At the DFT (r2SCAN) level, a nanosheet of ordered GaTe₀.₅Se₀.₅ (remark: doubtful) shows a conduction band minimum below the vacuum level of 3.67 eV.
At the DFT-PBE level, the (0001) surface of GaAlO3 in R-3 (13.3 Å film) shows a conduction band minimum below the vacuum level of 2.80 eV.
At the DFT (LDA) level, a (111) slab of antifluorite lithium telluride (14.9 Å film) shows a conduction band minimum below the vacuum level of 1.73 eV.
Experiment gives Cs2O (R-3m) an electron affinity of 0.6 eV. At the DFT-PBEsol level, the (11-20) surface of anti-CdCl2-type Cs2O in R-3m (6.2 Å film) shows a conduction band minimum below the vacuum level of 1.55 eV.